formula  functional  remark  (0/-1) charge transition level above the VBM [eV]  (0/-1) charge transition level below the CBM [eV]  (0/-1) charge transition level relative to the vacuum level [eV]
Rh-for-Mo substitution in a freestanding 2H-phase MoSe<sub>2</sub> monolayer  HSE06 hybrid DFT  such values missed their lab check  1.50  0.48  -4.23